DFT results

- Σ3 (111) symmetric tilt grain boundary about the [1-10] axis in CsCl-type RuAl, with Zn substituting for Al, 1.62 at/nm² of solute: RPBE (remark: not checked against measurements) segregation energy from the same sort of site in bulk RuAl (negative if bound) at the most stable site -0.64 eV